crystal & symmetry & method & result \\
\hline
HfW2Re & Fm-3m & r2SCAN, from the Fermi surface & average plasma frequency 6.37 eV \\
ZrAl3C3 & P63/mmc & r²SCAN & transparency bandwidth above the lowest plasmon energy 0.30 eV; bandwidth of hyperbolic dispersion 1.26 eV; C*ab 9; L* value 58; redness (a*) -6; b* -6 \\